DFT results

| Formula | Symmetry | Theory | Calculated band gap [eV] |
|---|---|---|---|
| Au₂AlGaSSe₃ | P1 | hybrid DFT (HSE06) | 2.2 |